Calculated properties

formula, space group, method, result
NiPd2Cu3, P4/mmm, r2SCAN meta-GGA, Fermi-level DOS projected onto Ni 3d orbitals (per eV per Ni atom) 1.28; Fermi-level DOS projected onto Pd 4d orbitals (per eV per Pd atom) 0.22; Fermi-level DOS projected onto Cu 3d orbitals (per eV per Cu atom) 0.18
Ca2AgIn5, Cmcm, r2SCAN meta-GGA, Fermi-level DOS projected onto Ca 3d orbitals (per eV per Ca atom) 0.36; Fermi-level DOS projected onto Ag 4d orbitals (per eV per Ag atom) 0.028; Fermi-level DOS projected onto In 5s orbitals (per eV per In atom) 0.053; Fermi-level DOS projected onto In 5p orbitals (per eV per In atom) 0.28
Ba3PdO, C2/c, r2SCAN+rVV10, Fermi-level DOS projected onto Ba 5d orbitals (per eV per Ba atom) 0.54; Fermi-level DOS projected onto Pd 4d orbitals (per eV per Pd atom) 0.052; Fermi-level DOS projected onto O 2p orbitals (per eV per O atom) 0.069
SrCaFeSnO6, F-43m, r2SCAN+U, Fermi-level DOS projected onto Sr 4d orbitals (per eV per Sr atom) 0.002; Fermi-level DOS projected onto Ca 3d orbitals (per eV per Ca atom) 0.001; Fermi-level DOS projected onto Fe 3d orbitals (per eV per Fe atom) 0.30; Fermi-level DOS projected onto Sn 5s orbitals (per eV per Sn atom) 0.002; Fermi-level DOS projected onto Sn 5p orbitals (per eV per Sn atom) 0.028; Fermi-level DOS projected onto O 2p orbitals (per eV per O atom) 0.17
BaYPd8B2, P6/mmm, r2SCAN meta-GGA, Fermi-level DOS projected onto Ba 5d orbitals (per eV per Ba atom) 0.26; Fermi-level DOS projected onto Y 4d orbitals (per eV per Y atom) 0.26; Fermi-level DOS projected onto Pd 4d orbitals (per eV per Pd atom) 0.14; Fermi-level DOS projected onto B 2p orbitals (per eV per B atom) 0.22
Y5ScP6, C2/m, r2SCAN meta-GGA, Fermi-level DOS projected onto Y 4d orbitals (per eV per Y atom) 0.079; Fermi-level DOS projected onto Sc 3d orbitals (per eV per Sc atom) 0.078; Fermi-level DOS projected onto P 3p orbitals (per eV per P atom) 0.073
ZrTiRh6, P63/mmc, r2SCAN meta-GGA, Fermi-level DOS projected onto Zr 4d orbitals (per eV per Zr atom) 0.68; Fermi-level DOS projected onto Ti 3d orbitals (per eV per Ti atom) 1.16; Fermi-level DOS projected onto Rh 4d orbitals (per eV per Rh atom) 0.79
HfPd2Zn, Fm-3m, r2SCAN meta-GGA, Fermi-level DOS projected onto Hf 5d orbitals (per eV per Hf atom) 0.92; Fermi-level DOS projected onto Pd 4d orbitals (per eV per Pd atom) 0.22; Fermi-level DOS projected onto Zn 3d orbitals (per eV per Zn atom) 0.008
Ca4Ag3Au, P4/mmm, r2SCAN meta-GGA, Fermi-level DOS projected onto Ca 3d orbitals (per eV per Ca atom) 0.82; Fermi-level DOS projected onto Ag 4d orbitals (per eV per Ag atom) 0.031; Fermi-level DOS projected onto Au 5d orbitals (per eV per Au atom) 0.049
V6C2N, P-3m1, r2SCAN meta-GGA, Fermi-level DOS projected onto V 3d orbitals (per eV per V atom) 0.61; Fermi-level DOS projected onto C 2p orbitals (per eV per C atom) 0.025; Fermi-level DOS projected onto N 2p orbitals (per eV per N atom) 0.026
Pt2Ag5Au4, P2/m, r2SCAN meta-GGA, Fermi-level DOS projected onto Pt 5d orbitals (per eV per Pt atom) 0.50; Fermi-level DOS projected onto Ag 4d orbitals (per eV per Ag atom) 0.036; Fermi-level DOS projected onto Au 5d orbitals (per eV per Au atom) 0.11
La2PdCuZn4, Amm2, r2SCAN meta-GGA, Fermi-level DOS projected onto La 5d orbitals (per eV per La atom) 0.72; Fermi-level DOS projected onto La 4f orbitals (per eV per La atom) 0.10; Fermi-level DOS projected onto Pd 4d orbitals (per eV per Pd atom) 0.10; Fermi-level DOS projected onto Cu 3d orbitals (per eV per Cu atom) 0.048; Fermi-level DOS projected onto Zn 3d orbitals (per eV per Zn atom) 0.007
Ti4CSe5, C2/m, r2SCAN meta-GGA, Fermi-level DOS projected onto Ti 3d orbitals (per eV per Ti atom) 0.84; Fermi-level DOS projected onto C 2p orbitals (per eV per C atom) 0.041; Fermi-level DOS projected onto Se 4p orbitals (per eV per Se atom) 0.24
Cu4InGe, F-43m, r2SCAN meta-GGA, Fermi-level DOS projected onto Cu 3d orbitals (per eV per Cu atom) 0.067; Fermi-level DOS projected onto In 5s orbitals (per eV per In atom) 0.13; Fermi-level DOS projected onto In 5p orbitals (per eV per In atom) 0.24; Fermi-level DOS projected onto Ge 4s orbitals (per eV per Ge atom) 0.12; Fermi-level DOS projected onto Ge 4p orbitals (per eV per Ge atom) 0.24
LaMgZnGe2, I-4m2, r2SCAN meta-GGA, Fermi-level DOS projected onto La 5d orbitals (per eV per La atom) 0.77; Fermi-level DOS projected onto La 4f orbitals (per eV per La atom) 0.12; Fermi-level DOS projected onto Zn 3d orbitals (per eV per Zn atom) 0.014; Fermi-level DOS projected onto Ge 4s orbitals (per eV per Ge atom) 0.055; Fermi-level DOS projected onto Ge 4p orbitals (per eV per Ge atom) 0.36
Sr2NiAuAs2, P-6m2, r2SCAN meta-GGA, Fermi-level DOS projected onto Sr 4d orbitals (per eV per Sr atom) 0.13; Fermi-level DOS projected onto Ni 3d orbitals (per eV per Ni atom) 1.27; Fermi-level DOS projected onto Au 5d orbitals (per eV per Au atom) 0.060; Fermi-level DOS projected onto As 4s orbitals (per eV per As atom) 0.012; Fermi-level DOS projected onto As 4p orbitals (per eV per As atom) 0.31